DFT results

| Crystal | Case | Functional | Remark | Result |
|---|---|---|---|---|
| polar o-Hf0.5Zr0.5O2 with 12.5% of the cations replaced by Sc and 3.12% of the O sites left vacant as compensation | (111) film at -2% biaxial strain, one quasi-random Hf14Zr14Sc4O62 cell, lowest unconstrained path found for polarization reversal in 32 formula units | r²SCAN+rVV10 | not checked against measurements; the polar phase is strongly distorted | switching barrier Eb 14.8 meV per formula unit |
| polar orthorhombic (Pca21) HfO2 with Sc on 12.5% of the cation sites and W on 6.25% of the cation sites | stress-free, one quasi-random Hf26Sc4W2O64 cell, uniform polarization reversal with the polar and spacer layers swapping roles | DFT (PBEsol) | not checked against measurements; another path to the same state is lower | switching barrier Eb 55.7 meV per formula unit |
| Y-doped wurtzite AlN with Y on 33.3% of cation sites | (0001) film at -2% biaxial strain, one quasi-random Al32Y16N48 cell, uniform polarization reversal through the layered hexagonal structure | DFT (r2SCAN) | not checked against measurements | switching barrier Eb 435.6 meV per formula unit; relative energy of the reversed state (initial state = 0, dopants not redistributed) 3.0 meV per formula unit |
| polar o-HfO2 with 6.25% of the cations replaced by Eu and 1.56% of the O sites left vacant as compensation | stress-free, one quasi-random Hf30Eu2O63 cell, lowest unconstrained path found for polarization reversal in 32 formula units | r²SCAN+rVV10 | not checked against measurements | switching barrier Eb 48.7 meV per formula unit |
| polar o-ZrO2 with 6.25% of the cations replaced by Mg and 3.12% of the O sites left vacant as compensation | (001) film at +2% biaxial strain, one quasi-random Zr30Mg2O62 cell, uniform polarization reversal through the tetragonal structure | HSE06 on r²SCAN+rVV10 geometries | not checked against measurements; the tetragonal structure is distorted | switching barrier Eb 15.9 meV per formula unit |
| wurtzite AlN co-doped with Be (12.5% of cation sites) and Sn (12.5% of cation sites) | stress-free, one quasi-random Al36Be6Sn6N48 cell, lowest unconstrained path found for polarization reversal in 48 formula units | HSE06 on r²SCAN+rVV10 geometries | not checked against measurements | switching barrier Eb 69.0 meV per formula unit |
| wurtzite GaN co-doped with Ca (16.7% of cation sites) and Zr (16.7% of cation sites) | (0001) film at 0% biaxial strain, one quasi-random Ga32Ca8Zr8N48 cell, lowest unconstrained path found for polarization reversal in 48 formula units | DFT (LDA) | not checked against measurements | switching barrier Eb 67.7 meV per formula unit |
| wurtzite AlN with Ca on 8.33% of the cation sites and Zr on 8.33% of the cation sites | (0001) film at +1% biaxial strain, one quasi-random Al40Ca4Zr4N48 cell, uniform polarization reversal through the layered hexagonal structure | DFT (r2SCAN) | not checked against measurements | switching barrier Eb 304.1 meV per formula unit; relative energy of the reversed state (initial state = 0, dopants not redistributed) 13.2 meV per formula unit; ferroelectric polarization Ps along c, half of the total reversal 2P_s 116.7 μC/cm2 |